Relaxed structures from a DFT study of Be on Ga's site at the As core of the Lomer edge dislocation in GaAs (F-43m)

They can include metastable forms and reference structures, such as a clean host or a free molecule. Learned potentials proposed many of the starting structures, and made any amorphous part.

The defect in the dipole's cell (As280BeGa279, charge +1), relaxed in r2SCAN:
560
Lattice="19.9079 -20.1493 -2.0116 19.9108 20.1493 1.9971 0 0 16.0337" pbc="T T T"
Ga 19.94 -18 -0.008
As 22.039 -16.567 -0.012
As 18.064 -16.508 -0.01
Ga 20.445 -12.251 -0.01
Ga 24.437 -12.288 -0.012
Ga 16.548 -12.138 -0.005
Ga 12.621 -12.02 0.047
As 26.515 -10.887 -0.011
As 18.537 -10.753 -0.01
As 22.459 -10.815 -0.012
As 10.618 -10.68 -0.004
As 14.622 -10.694 0.001
Ga 8.619 -6.678 0.001
Ga 12.604 -6.68 -0.006
Ga 16.512 -6.569 -0.009
Ga 20.385 -6.477 -0.01
Ga 24.392 -6.467 -0.011
Ga 28.476 -6.377 -0.011
Ga 32.578 -6.378 -0.011
As 10.615 -5.371 -0.003
As 6.713 -5.229 -0.001
As 14.514 -5.229 -0.005
As 18.368 -5.039 -0.009
As 22.331 -5.025 -0.01
As 26.366 -4.971 -0.011
As 34.686 -4.972 -0.012
As 30.526 -4.851 -0.011
Ga 11.825 -1.251 0
Ga 9.39 -1.249 -0.005
Ga 5.54 -0.828 -0.002
Ga 15.68 -0.827 -0.005
Ga 1.527 -0.744 -0.001
Ga 19.702 -0.743 -0.007
Ga 23.744 -0.693 -0.008
Ga 37.31 -0.693 -0.014
Ga 27.84 -0.597 -0.004
Ga 33.216 -0.596 -0.008
As 19.545 -19.402 1.995
Ga 18.27 -15.091 1.994
Ga 22.251 -15.142 1.993
As 20.318 -13.674 1.992
As 24.345 -13.743 1.992
As 16.451 -13.514 1.995
Ga 18.545 -9.361 1.994
Ga 22.467 -9.369 1.992
Ga 26.508 -9.395 1.993
Ga 10.615 -9.341 1.999
Ga 14.637 -9.339 1.994
As 8.606 -8.019 2.003
As 12.629 -8.021 1.996
As 16.587 -7.935 1.995
As 20.483 -7.899 1.994
As 24.473 -7.928 1.993
As 28.515 -7.876 1.993
Ga 10.605 -4.041 2
Ga 6.828 -3.869 2.004
Ga 14.39 -3.869 1.997
Ga 18.171 -3.628 1.995
Ga 22.146 -3.594 1.995
Ga 26.237 -3.513 1.993
Ga 34.817 -3.514 1.992
Ga 30.528 -3.354 1.993
As 8.781 -2.525 1.998
As 12.438 -2.526 2.006
As 5.105 -2.219 2.002
As 16.118 -2.217 2
As 20.058 -2.148 1.997
As 24.07 -2.112 1.996
As 36.981 -2.113 1.99
As 28.233 -2.012 1.994
As 32.821 -2.013 1.992
Ga 8.18 1.901 1.999
Ga 13.038 1.9 2.004
Ga 4.048 2.095 2.002
Ga 17.177 2.092 2.001
Ga 21.2 2.148 1.999
Ga 25.149 2.217 1.998
Ga 35.906 2.218 1.99
Ga 28.832 2.745 2.004
Ga 32.223 2.743 2.003
As 10.613 3.098 2.001
As 6.238 3.459 1.999
As 14.988 3.453 2.005
As 19.1 3.578 2.003
As 23.078 3.64 2
As 34.276 3.949 1.999
As 26.778 3.95 2.004
Ga 8.602 7.714 2.001
Ga 12.631 7.714 2.002
Ga 16.702 7.858 2.003
Ga 20.696 7.895 2.003
Ga 24.596 8.012 2.003
Ga 28.524 8.13 2.048
As 10.617 9.238 2.001
As 14.626 9.26 2.002
As 18.681 9.329 2.003
As 22.605 9.394 2.001
As 26.523 9.456 2.008
Ga 24.626 13.579 1.999
Ga 16.752 13.68 2
Ga 20.756 13.67 2
As 18.811 15.122 1.999
As 22.771 15.107 1.998
As 30.527 4.373 2.13
Ga 12.621 -12.02 3.947
Ga 19.941 -18.001 3.999
As 22.039 -16.567 3.996
As 18.065 -16.508 3.998
Ga 20.445 -12.251 3.996
Ga 24.437 -12.288 3.996
Ga 16.548 -12.138 3.994
As 26.515 -10.887 3.997
As 18.537 -10.753 3.998
As 22.459 -10.815 3.996
As 10.618 -10.68 4.003
As 14.622 -10.695 3.988
Ga 8.619 -6.678 4.005
Ga 12.604 -6.68 3.998
Ga 16.513 -6.569 3.999
Ga 20.385 -6.477 3.998
Ga 24.392 -6.467 3.997
Ga 28.476 -6.376 3.997
Ga 32.578 -6.377 3.997
As 10.615 -5.371 4.005
As 6.713 -5.229 4.007
As 14.514 -5.229 4.002
As 18.368 -5.039 4
As 22.331 -5.025 3.999
As 26.367 -4.97 3.998
As 34.685 -4.972 3.997
As 30.526 -4.85 3.997
Ga 11.825 -1.252 4.008
Ga 9.39 -1.249 4.003
Ga 5.54 -0.828 4.006
Ga 15.68 -0.827 4.003
Ga 1.527 -0.744 4.008
Ga 19.702 -0.743 4.001
Ga 23.746 -0.692 4
Ga 37.308 -0.692 3.994
Ga 27.842 -0.602 3.998
Ga 33.213 -0.602 3.995
As 7.741 0.517 4.003
As 13.482 0.514 4.009
As 3.667 0.691 4.005
As 17.56 0.689 4.005
As 21.596 0.747 4.002
As 25.635 0.825 4.001
As 35.419 0.825 3.993
As 29.284 1.368 3.996
As 31.769 1.366 3.996
Ga 10.615 4.629 4.005
Ga 6.402 4.904 4.003
Ga 14.825 4.9 4.008
Ga 18.887 5.003 4.006
Ga 22.872 5.058 4.004
Ga 34.313 5.35 3.994
Ga 26.742 5.351 3.999
Be 30.528 5.563 3.995
As 8.581 6.207 4.005
As 12.649 6.206 4.006
As 16.793 6.401 4.008
As 20.822 6.471 4.006
As 24.692 6.635 4.002
As 28.679 6.743 3.998
As 32.376 6.742 3.994
Ga 10.618 10.745 4.005
Ga 14.635 10.753 4.005
Ga 18.675 10.777 4.006
Ga 22.597 10.786 4.004
Ga 26.504 10.811 4.002
As 16.669 12.218 4.005
As 20.658 12.246 4.004
As 24.554 12.212 4.003
As 12.628 12.272 4.005
Ga 22.964 16.519 4.002
Ga 18.996 16.554 4.003
As 21.081 18 4.001
As 30.527 4.374 5.86
Ga 28.523 8.13 5.948
As 19.545 -19.402 6.003
Ga 18.288 -15.092 6
Ga 22.258 -15.143 6.001
As 20.329 -13.673 6
As 24.349 -13.743 6
As 16.474 -13.512 6.001
Ga 18.544 -9.362 6.001
Ga 22.466 -9.369 6
Ga 26.507 -9.396 6.001
Ga 10.615 -9.338 5.998
Ga 14.629 -9.347 5.99
As 8.606 -8.018 6.01
As 12.628 -8.02 6.003
As 16.582 -7.942 6
As 20.482 -7.9 6.002
As 24.473 -7.928 6.001
As 28.515 -7.876 6.002
Ga 10.605 -4.042 6.008
Ga 6.828 -3.869 6.012
Ga 14.39 -3.869 6.005
Ga 18.171 -3.628 6.004
Ga 22.146 -3.594 6.003
Ga 26.237 -3.513 6.002
Ga 34.817 -3.514 6.001
Ga 30.528 -3.354 6.002
As 8.781 -2.525 6.006
As 12.438 -2.526 6.015
As 5.105 -2.219 6.01
As 16.118 -2.218 6.008
As 20.058 -2.147 6.005
As 24.07 -2.113 6.003
As 36.981 -2.113 5.998
As 28.233 -2.012 6.002
As 32.821 -2.013 5.999
Ga 8.181 1.901 6.008
Ga 13.038 1.9 6.012
Ga 4.048 2.095 6.01
Ga 17.177 2.092 6.008
Ga 21.2 2.147 6.006
Ga 25.149 2.217 6.003
Ga 35.906 2.218 5.995
Ga 28.832 2.745 5.989
Ga 32.222 2.744 5.989
As 10.613 3.098 6.01
As 6.238 3.459 6.007
As 14.988 3.453 6.013
As 19.1 3.578 6.011
As 23.078 3.64 6.008
As 34.276 3.949 5.989
As 26.778 3.95 5.994
Ga 8.602 7.714 6.009
Ga 12.631 7.714 6.01
Ga 16.702 7.858 6.011
Ga 20.696 7.895 6.009
Ga 24.595 8.012 6.001
As 10.617 9.238 6.009
As 14.626 9.26 6.01
As 18.681 9.329 6.01
As 22.605 9.394 6.008
As 26.523 9.456 5.996
Ga 24.626 13.579 6.007
Ga 16.752 13.681 6.009
Ga 20.756 13.67 6.008
As 18.811 15.122 6.007
As 22.771 15.107 6.007
Ga 30.528 5.548 7.936
Ga 19.942 -18.002 8.007
As 22.04 -16.567 8.005
As 18.068 -16.507 8.006
Ga 20.447 -12.251 8.005
Ga 24.438 -12.288 8.005
Ga 16.552 -12.14 8.005
Ga 12.631 -11.984 7.999
As 26.515 -10.887 8.006
As 18.539 -10.752 8.006
As 22.461 -10.814 8.005
As 10.618 -10.669 8.01
As 14.638 -10.678 8.005
Ga 8.619 -6.679 8.014
Ga 12.604 -6.68 8.006
Ga 16.51 -6.572 8.004
Ga 20.385 -6.478 8.006
Ga 24.392 -6.467 8.006
Ga 28.476 -6.377 8.006
Ga 32.578 -6.378 8.006
As 10.615 -5.372 8.013
As 6.713 -5.23 8.015
As 14.514 -5.23 8.01
As 18.367 -5.042 8.007
As 22.33 -5.025 8.007
As 26.366 -4.971 8.006
As 34.686 -4.972 8.005
As 30.527 -4.851 8.006
Ga 11.825 -1.253 8.017
Ga 9.39 -1.25 8.012
Ga 5.54 -0.829 8.015
Ga 15.68 -0.828 8.012
Ga 1.527 -0.744 8.016
Ga 19.701 -0.743 8.009
Ga 23.744 -0.693 8.007
Ga 37.31 -0.693 8.002
Ga 27.84 -0.597 8.002
Ga 33.216 -0.597 7.999
As 7.741 0.516 8.011
As 13.482 0.513 8.018
As 3.667 0.691 8.014
As 17.56 0.689 8.013
As 21.595 0.747 8.01
As 25.633 0.827 8.008
As 35.421 0.827 8
As 29.286 1.379 7.989
As 31.767 1.378 7.99
Ga 10.615 4.629 8.014
Ga 6.404 4.904 8.012
Ga 14.823 4.9 8.016
Ga 18.88 5.002 8.014
Ga 22.855 5.056 8.01
Ga 26.691 5.316 7.998
Ga 34.364 5.316 7.993
As 8.582 6.207 8.013
As 12.649 6.206 8.014
As 16.789 6.401 8.016
As 20.812 6.472 8.014
As 24.67 6.637 8.008
As 28.532 6.844 7.993
As 32.524 6.844 7.989
Ga 10.618 10.745 8.013
Ga 14.636 10.752 8.014
Ga 18.675 10.777 8.014
Ga 22.598 10.786 8.011
Ga 26.512 10.804 7.998
As 16.67 12.218 8.013
As 20.659 12.246 8.012
As 24.56 12.206 8.007
As 12.628 12.272 8.013
Ga 22.964 16.519 8.011
Ga 18.996 16.554 8.011
As 21.081 18 8.009
As 19.546 -19.402 10.012
Ga 18.29 -15.093 10.011
Ga 22.259 -15.144 10.01
As 20.33 -13.672 10.009
As 24.349 -13.743 10.008
As 16.477 -13.512 10.012
Ga 18.545 -9.362 10.011
Ga 22.467 -9.369 10.01
Ga 26.508 -9.395 10.01
Ga 10.615 -9.333 10.016
Ga 14.636 -9.337 10.011
As 8.605 -8.017 10.02
As 12.629 -8.018 10.013
As 16.588 -7.935 10.012
As 20.483 -7.899 10.011
As 24.474 -7.928 10.011
As 28.516 -7.876 10.01
Ga 10.606 -4.043 10.017
Ga 6.827 -3.87 10.021
Ga 14.391 -3.871 10.014
Ga 18.17 -3.631 10.012
Ga 22.146 -3.594 10.011
Ga 26.237 -3.512 10.009
Ga 34.817 -3.513 10.007
Ga 30.528 -3.353 10.009
As 8.781 -2.527 10.014
As 12.438 -2.528 10.023
As 5.105 -2.22 10.019
As 16.118 -2.219 10.016
As 20.057 -2.149 10.013
As 24.07 -2.112 10.011
As 36.981 -2.113 10.006
As 28.233 -2.008 10.007
As 32.821 -2.009 10.004
Ga 8.181 1.901 10.016
Ga 13.038 1.899 10.02
Ga 4.049 2.094 10.018
Ga 17.176 2.092 10.017
Ga 21.198 2.146 10.014
Ga 25.141 2.214 10.012
Ga 35.914 2.214 10.004
Ga 28.8 2.697 10.005
Ga 32.253 2.696 10.005
As 10.613 3.098 10.018
As 6.239 3.458 10.015
As 14.988 3.453 10.021
As 19.098 3.578 10.019
As 23.074 3.641 10.016
As 26.775 3.947 10.008
As 34.279 3.946 10.003
As 30.526 4.3 9.988
Ga 8.602 7.714 10.017
Ga 12.63 7.714 10.018
Ga 16.701 7.858 10.02
Ga 20.694 7.895 10.018
Ga 24.592 8.01 10.012
Ga 28.514 8.165 10
As 10.617 9.238 10.018
As 14.625 9.26 10.018
As 18.68 9.33 10.019
As 22.603 9.394 10.017
As 26.508 9.472 10.012
Ga 24.628 13.576 10.012
Ga 16.753 13.68 10.017
Ga 20.757 13.669 10.016
As 18.811 15.122 10.015
As 22.773 15.105 10.013
Ga 19.943 -18.002 12.016
As 22.04 -16.567 12.013
As 18.068 -16.507 12.015
Ga 20.447 -12.251 12.014
Ga 24.438 -12.288 12.013
Ga 16.552 -12.14 12.018
Ga 12.631 -11.985 12.028
As 26.515 -10.887 12.014
As 18.538 -10.752 12.015
As 22.46 -10.814 12.013
As 10.618 -10.669 12.022
As 14.638 -10.678 12.018
Ga 8.619 -6.679 12.026
Ga 12.604 -6.68 12.019
Ga 16.511 -6.572 12.019
Ga 20.385 -6.478 12.015
Ga 24.393 -6.466 12.015
Ga 28.476 -6.376 12.014
Ga 32.578 -6.377 12.014
As 10.615 -5.372 12.023
As 6.713 -5.23 12.025
As 14.514 -5.23 12.02
As 18.367 -5.041 12.018
As 22.33 -5.025 12.016
As 26.367 -4.968 12.015
As 34.685 -4.969 12.014
As 30.526 -4.849 12.014
Ga 9.39 -1.25 12.02
Ga 11.825 -1.253 12.025
Ga 5.54 -0.829 12.023
Ga 15.68 -0.828 12.02
Ga 1.528 -0.745 12.024
Ga 19.701 -0.744 12.017
Ga 23.743 -0.694 12.016
Ga 37.311 -0.694 12.011
Ga 27.834 -0.609 12.015
Ga 33.221 -0.609 12.012
As 7.741 0.516 12.019
As 13.481 0.513 12.026
As 3.668 0.691 12.022
As 17.559 0.689 12.022
As 21.594 0.746 12.019
As 25.632 0.826 12.017
As 35.422 0.826 12.01
As 29.284 1.363 12.013
As 31.769 1.362 12.013
Ga 10.614 4.628 12.022
Ga 6.404 4.904 12.02
Ga 14.823 4.9 12.024
Ga 18.879 5.002 12.023
Ga 22.852 5.055 12.02
Ga 26.684 5.312 12.015
Ga 34.372 5.311 12.011
Ga 30.528 5.578 12.013
As 8.582 6.207 12.021
As 12.648 6.206 12.023
As 16.789 6.401 12.024
As 20.811 6.472 12.023
As 24.667 6.637 12.019
As 28.521 6.846 12.015
As 32.535 6.846 12.011
Ga 10.618 10.745 12.022
Ga 14.635 10.753 12.022
Ga 18.674 10.777 12.023
Ga 22.596 10.786 12.021
Ga 26.506 10.813 12.019
As 16.669 12.219 12.022
As 20.658 12.246 12.021
As 24.554 12.212 12.02
As 12.628 12.273 12.022
Ga 22.966 16.516 12.019
Ga 18.997 16.553 12.019
As 21.082 17.998 12.017
As 19.545 -19.402 14.021
Ga 18.288 -15.092 14.021
Ga 22.258 -15.144 14.018
As 20.329 -13.673 14.018
As 24.349 -13.743 14.017
As 16.474 -13.512 14.022
Ga 18.543 -9.362 14.021
Ga 22.466 -9.369 14.018
Ga 26.507 -9.395 14.018
Ga 10.615 -9.338 14.033
Ga 14.63 -9.347 14.032
As 8.606 -8.019 14.031
As 12.628 -8.02 14.024
As 16.582 -7.941 14.024
As 20.482 -7.9 14.019
As 24.473 -7.928 14.018
As 28.515 -7.876 14.018
Ga 10.606 -4.041 14.026
Ga 6.828 -3.869 14.03
Ga 14.39 -3.869 14.023
Ga 18.171 -3.628 14.021
Ga 22.146 -3.594 14.02
Ga 26.238 -3.511 14.021
Ga 34.817 -3.512 14.019
Ga 30.528 -3.353 14.019
As 8.781 -2.525 14.023
As 12.438 -2.526 14.032
As 5.105 -2.219 14.027
As 16.118 -2.218 14.025
As 20.058 -2.147 14.022
As 24.07 -2.112 14.021
As 36.981 -2.113 14.016
As 28.233 -2.008 14.024
As 32.821 -2.008 14.021
Ga 8.181 1.901 14.024
Ga 13.037 1.899 14.029
Ga 4.049 2.094 14.027
Ga 17.176 2.092 14.025
Ga 21.197 2.146 14.023
Ga 25.141 2.213 14.023
Ga 35.914 2.214 14.015
Ga 28.8 2.696 14.021
Ga 32.254 2.696 14.021
As 10.613 3.098 14.026
As 6.239 3.458 14.024
As 14.988 3.453 14.03
As 19.098 3.578 14.028
As 23.074 3.641 14.025
As 26.775 3.947 14.023
As 34.279 3.946 14.018
As 30.527 4.3 14.037
Ga 8.602 7.714 14.026
Ga 12.63 7.714 14.027
Ga 16.701 7.858 14.028
Ga 20.694 7.895 14.028
Ga 24.592 8.01 14.025
Ga 28.515 8.165 14.03
As 10.617 9.238 14.026
As 14.625 9.26 14.027
As 18.68 9.33 14.028
As 22.603 9.394 14.026
As 26.508 9.472 14.026
Ga 24.628 13.576 14.027
Ga 16.752 13.682 14.026
Ga 20.756 13.669 14.025
As 18.811 15.122 14.024
As 22.773 15.105 14.024
As 7.74 0.517 16.028
As 13.482 0.514 16.034
As 3.667 0.691 16.031
As 17.56 0.689 16.03
As 21.595 0.747 16.028
As 25.633 0.827 16.027
As 35.421 0.827 16.02
As 29.286 1.379 16.037
As 31.767 1.378 16.037
Ga 10.614 4.628 16.031
Ga 6.404 4.904 16.029
Ga 14.823 4.9 16.033
Ga 18.88 5.002 16.031
Ga 22.855 5.055 16.03
Ga 26.691 5.316 16.033
Ga 34.365 5.315 16.028
As 8.582 6.207 16.03
As 12.648 6.206 16.031
As 16.789 6.401 16.033
As 20.812 6.472 16.032
As 24.67 6.637 16.029
As 28.532 6.844 16.037
As 32.524 6.843 16.033
Ga 10.618 10.745 16.03
Ga 14.635 10.752 16.031
Ga 18.675 10.777 16.032
Ga 22.598 10.785 16.031
Ga 26.512 10.804 16.039
As 16.669 12.218 16.03
As 20.659 12.246 16.029
As 24.56 12.206 16.032
As 12.628 12.272 16.03
Ga 22.964 16.519 16.027
Ga 18.996 16.554 16.028
As 21.081 18 16.026
Ga 30.528 5.548 16.088
